Computed values

Within PBEsol, Ba4SbTe2F (I4/mmm) is found to have a Hill-averaged shear modulus GH of 17.02 GPa, a Young's modulus E in the Hill approximation of 42.34 GPa, an elastic stiffness c11 of 75.23 GPa, an elastic stiffness c12 of 7.20 GPa and an elastic stiffness c13 of 7.13 GPa.
Within PET-OMAD-S (machine-learned potential), Sc2CuGe3 (P-6m2) is found to have a Hill-averaged shear modulus GH of 21.08 GPa, a Young's modulus E in the Hill approximation of 57.83 GPa, a Poisson's ratio from the Hill-averaged bulk and shear moduli of 0.372, a longitudinal sound speed in the polycrystalline material of 4.120 km/s, a S-wave velocity of the polycrystalline material of 1.861 km/s and a θD from elastic constants of 243.5 K.
CsKHgPb (#40) was studied in PET-OMat-S (machine-learned potential), where its Hill-averaged shear modulus GH equals 3.65 GPa, its Young's modulus E in the Hill approximation equals 9.71 GPa, its Poisson's ratio from the Hill-averaged bulk and shear moduli equals 0.330, its longitudinal sound speed in the polycrystalline material equals 1.658 km/s, its S-wave velocity of the polycrystalline material equals 0.835 km/s and its θD from elastic constants equals 77.81 K.
Within r2SCAN, ordered Hg₀.₇₅Mg₀.₂₅S₀.₂₅Te₀.₇₅ (#160) is found to have a Hill-averaged shear modulus GH of 12.62 GPa, a Young's modulus E in the Hill approximation of 34.40 GPa, an elastic stiffness c11 of 63.90 GPa, an elastic stiffness c12 of 33.59 GPa, an elastic stiffness c13 of 28.46 GPa and an elastic stiffness c33 of 68.02 GPa.
W₄GaGeC₂ (#187) was studied in MACE-MPA-0 (machine-learned potential), where its Hill-averaged shear modulus GH equals 82.93 GPa, its Young's modulus E in the Hill approximation equals 220.9 GPa, its elastic stiffness c11 equals 322.2 GPa, its elastic stiffness c12 equals 146.3 GPa, its elastic stiffness c13 equals 183.8 GPa and its elastic stiffness c33 equals 298.2 GPa.
KInS₂ (#5) was studied in PET-MAD-S 1.6 (machine-learned potential), where its Hill-averaged shear modulus GH equals 6.40 GPa, its Young's modulus E in the Hill approximation equals 16.63 GPa, its Poisson's ratio from the Hill-averaged bulk and shear moduli equals 0.300, its longitudinal sound speed in the polycrystalline material equals 2.930 km/s, its S-wave velocity of the polycrystalline material equals 1.566 km/s and its θD from elastic constants equals 159.7 K.
Hf3Rh2CoAl3 (P-62m) was studied in SevenNet-0 (machine-learned potential) (remark: doubtful: it relaxed to a cell whose proportions differ from the given one's by over 8%), where its Hill-averaged shear modulus GH equals 24.27 GPa, its Young's modulus E in the Hill approximation equals 69.05 GPa, its elastic stiffness c11 equals 185.5 GPa, its elastic stiffness c12 equals 148.8 GPa, its elastic stiffness c13 equals 137.3 GPa and its elastic stiffness c33 equals 146.4 GPa.
Fe5PdNi6 (Immm) was studied in SevenNet-l3i5 (machine-learned potential), where its Hill-averaged shear modulus GH equals 60.22 GPa, its Young's modulus E in the Hill approximation equals 163.5 GPa, its Poisson's ratio from the Hill-averaged bulk and shear moduli equals 0.358, its longitudinal sound speed in the polycrystalline material equals 5.555 km/s, its S-wave velocity of the polycrystalline material equals 2.615 km/s and its θD from elastic constants equals 387.1 K.
Ru5Au (P4/mmm) was studied in PET-OMat-S (machine-learned potential), where its Hill-averaged shear modulus GH equals 118.9 GPa, its Young's modulus E in the Hill approximation equals 306.5 GPa, its elastic stiffness c11 equals 456.0 GPa, its elastic stiffness c12 equals 99.32 GPa, its elastic stiffness c13 equals 184.6 GPa and its elastic stiffness c33 equals 331.4 GPa.
Ga3B4N6As (R3m) was studied in PET-MAD-S 1.6 (machine-learned potential), where its Hill-averaged shear modulus GH equals 74.76 GPa, its Young's modulus E in the Hill approximation equals 201.6 GPa, its elastic stiffness c11 equals 294.2 GPa, its elastic stiffness c12 equals 219.3 GPa, its elastic stiffness c13 equals 105.9 GPa and its elastic stiffness c33 equals 556.9 GPa.
Within PET-OMat-S (machine-learned potential), ordered Sn₀.₁₈₇₅Si₀.₈₁₂₅ (#160) is found to have a Hill-averaged shear modulus GH of 45.88 GPa, a Young's modulus E in the Hill approximation of 113.5 GPa, an elastic stiffness c11 of 137.9 GPa, an elastic stiffness c12 of 39.73 GPa, an elastic stiffness c13 of 35.29 GPa and an elastic stiffness c33 of 152.0 GPa.
CrCu₄ (#2) was studied in PET-OMat-S (machine-learned potential) (remark: not the ground state), where its Hill-averaged shear modulus GH equals 51.98 GPa, its Young's modulus E in the Hill approximation equals 136.3 GPa, its maximum zone-centre vibrational frequency of the computational cell equals 259.5 cm^-1, its Poisson's ratio from the Hill-averaged bulk and shear moduli equals 0.311, its longitudinal sound speed in the polycrystalline material equals 4.790 km/s and its S-wave velocity of the polycrystalline material equals 2.507 km/s.
Within rev-vdW-DF2, SO₂ (#41) is found to have a Hill-averaged shear modulus GH of 5.46 GPa, a Young's modulus E in the Hill approximation of 13.89 GPa and a Poisson's ratio from the Hill-averaged bulk and shear moduli of 0.272.
Ti₄Mo₃ (#12) was studied in EAM (force field), where its Hill-averaged shear modulus GH equals 69.28 GPa, its Young's modulus E in the Hill approximation equals 179.3 GPa, its Poisson's ratio from the Hill-averaged bulk and shear moduli equals 0.294, its longitudinal sound speed in the polycrystalline material equals 5.920 km/s, its S-wave velocity of the polycrystalline material equals 3.195 km/s and its θD from elastic constants equals 414.9 K.
Zr3Ni3Ge2Si (P-62m) was studied in MACE-MPA-0 (machine-learned potential), where its Hill-averaged shear modulus GH equals 80.20 GPa, its Young's modulus E in the Hill approximation equals 206.6 GPa, its elastic stiffness c11 equals 234.7 GPa, its elastic stiffness c12 equals 117.7 GPa, its elastic stiffness c13 equals 125.2 GPa and its elastic stiffness c33 equals 260.6 GPa.
Within GFN1-xTB (tight binding), Ni4GeSi3 (P4mm) is found to have a Hill-averaged shear modulus GH of 19.50 GPa, a Young's modulus E in the Hill approximation of 54.47 GPa, an elastic stiffness c11 of 108.9 GPa, an elastic stiffness c12 of 44.24 GPa, an elastic stiffness c13 of 85.66 GPa and an elastic stiffness c33 of 254.9 GPa.
Within SevenNet-0 (machine-learned potential), CsAgCdTe₂ (#119) is found to have a Hill-averaged shear modulus GH of 5.54 GPa, a Young's modulus E in the Hill approximation of 14.86 GPa, an elastic stiffness c11 of 29.33 GPa, an elastic stiffness c12 of 7.91 GPa, an elastic stiffness c13 of 11.28 GPa and an elastic stiffness c33 of 21.84 GPa.
Within PET-OMat-S (machine-learned potential), Fe₅S₆ (#163) is found to have a Hill-averaged shear modulus GH of 27.54 GPa, a Young's modulus E in the Hill approximation of 75.50 GPa, an elastic stiffness c11 of 157.7 GPa, an elastic stiffness c12 of 127.7 GPa, an elastic stiffness c13 of 56.98 GPa and an elastic stiffness c33 of 117.8 GPa.
Within MACE-MPA-0 (machine-learned potential), ordered KRbTe₀.₅Se₀.₅ (#74) is found to have a Hill-averaged shear modulus GH of 7.34 GPa, a Young's modulus E in the Hill approximation of 18.54 GPa, a Poisson's ratio from the Hill-averaged bulk and shear moduli of 0.262, a longitudinal sound speed in the polycrystalline material of 2.872 km/s, a S-wave velocity of the polycrystalline material of 1.631 km/s and a θD from elastic constants of 151.0 K.
Within MACE-MPA-0 (machine-learned potential), RuCu₃Al₄ (#65) is found to have a Hill-averaged shear modulus GH of 61.57 GPa, a Young's modulus E in the Hill approximation of 162.4 GPa, a Poisson's ratio from the Hill-averaged bulk and shear moduli of 0.319, a longitudinal sound speed in the polycrystalline material of 6.066 km/s, a S-wave velocity of the polycrystalline material of 3.130 km/s and a θD from elastic constants of 441.5 K.
Within PET-OMat-S (machine-learned potential), ReCoGe (#189) is found to have a Hill-averaged shear modulus GH of 98.40 GPa, a Young's modulus E in the Hill approximation of 258.3 GPa, an elastic stiffness c11 of 370.1 GPa, an elastic stiffness c12 of 145.7 GPa, an elastic stiffness c13 of 173.5 GPa and an elastic stiffness c33 of 342.8 GPa.
Within PET-OMat-S (machine-learned potential), Mg₂Hg₃ZnS₆ (#156) is found to have a Hill-averaged shear modulus GH of 18.53 GPa, a Young's modulus E in the Hill approximation of 49.82 GPa, an elastic stiffness c11 of 77.25 GPa, an elastic stiffness c12 of 42.82 GPa, an elastic stiffness c13 of 37.31 GPa and an elastic stiffness c33 of 91.76 GPa.
Within PET-OMat-S (machine-learned potential), Nb₄Si₃ (#139) is found to have a Hill-averaged shear modulus GH of 67.86 GPa, a Young's modulus E in the Hill approximation of 179.7 GPa, an elastic stiffness c11 of 243.6 GPa, an elastic stiffness c12 of 117.4 GPa, an elastic stiffness c13 of 120.7 GPa and an elastic stiffness c33 of 345.0 GPa.
Within PET-MAD-S 1.6 (machine-learned potential), KBaHgBi (#216) is found to have a Hill-averaged shear modulus GH of 14.04 GPa, a Young's modulus E in the Hill approximation of 34.85 GPa, an elastic stiffness c11 of 40.35 GPa, an elastic stiffness c12 of 13.42 GPa, an elastic stiffness c44 of 14.44 GPa and a Poisson's ratio from the Hill-averaged bulk and shear moduli of 0.241.
Within MACE-MPA-0 (machine-learned potential), MnFeNi₄ (#47) is found to have a Hill-averaged shear modulus GH of 75.98 GPa, a Young's modulus E in the Hill approximation of 196.8 GPa, a Poisson's ratio from the Hill-averaged bulk and shear moduli of 0.295, a longitudinal sound speed in the polycrystalline material of 5.598 km/s, a S-wave velocity of the polycrystalline material of 3.018 km/s and a θD from elastic constants of 444.8 K.
Within MACE-MPA-0 (machine-learned potential), HfMn₃Zn₈ (#156) is found to have a Hill-averaged shear modulus GH of 45.26 GPa, a Young's modulus E in the Hill approximation of 115.1 GPa, an elastic stiffness c11 of 151.8 GPa, an elastic stiffness c12 of 51.16 GPa, an elastic stiffness c13 of 49.42 GPa and an elastic stiffness c33 of 152.2 GPa.
Ni₅Mn₂Sb (#139) was studied in SevenNet-0 (machine-learned potential) (remark: doubtful: it relaxed to a cell whose proportions differ from the given one's by over 8%), where its Hill-averaged shear modulus GH equals 45.92 GPa, its Young's modulus E in the Hill approximation equals 126.2 GPa, its Poisson's ratio from the Hill-averaged bulk and shear moduli equals 0.374, its longitudinal sound speed in the polycrystalline material equals 5.130 km/s, its S-wave velocity of the polycrystalline material equals 2.302 km/s and its θD from elastic constants equals 332.4 K.
Within rVV10, C₈H₁₀FNO (#2) is found to have a Hill-averaged shear modulus GH of 6.79 GPa, a Young's modulus E in the Hill approximation of 17.67 GPa and a Poisson's ratio from the Hill-averaged bulk and shear moduli of 0.301.
Within MACE-MPA-0 (machine-learned potential), CoPt₃Al₂ (#99) is found to have a Hill-averaged shear modulus GH of 49.70 GPa, a Young's modulus E in the Hill approximation of 136.1 GPa, an elastic stiffness c11 of 256.9 GPa, an elastic stiffness c12 of 117.6 GPa, an elastic stiffness c13 of 153.7 GPa and an elastic stiffness c33 of 198.9 GPa.
Pt2Cu3 (I4/mmm) was studied in EAM (force field) (remark: doubtful: it relaxed to a cell whose proportions differ from the given one's by over 8%), where its Hill-averaged shear modulus GH equals 49.08 GPa, its Young's modulus E in the Hill approximation equals 134.2 GPa, its elastic stiffness c11 equals 246.9 GPa, its elastic stiffness c12 equals 112.8 GPa, its elastic stiffness c13 equals 150.7 GPa and its elastic stiffness c33 equals 190.3 GPa.
Within SevenNet-0 (machine-learned potential), BaCaBiBr (R-3m) (on the lattice of BaCaSbBr) is found to have a Hill-averaged shear modulus GH of 8.07 GPa, a Young's modulus E in the Hill approximation of 22.34 GPa, an elastic stiffness c11 of 37.44 GPa, an elastic stiffness c12 of 27.81 GPa, an elastic stiffness c13 of 28.97 GPa and an elastic stiffness c33 of 46.06 GPa.
Within PET-OMAD-S (machine-learned potential), ScHfGa₄ (#216) is found to have a Hill-averaged shear modulus GH of 66.33 GPa, a Young's modulus E in the Hill approximation of 162.0 GPa, an elastic stiffness c11 of 190.9 GPa, an elastic stiffness c12 of 49.71 GPa, an elastic stiffness c44 of 63.62 GPa and a Poisson's ratio from the Hill-averaged bulk and shear moduli of 0.221.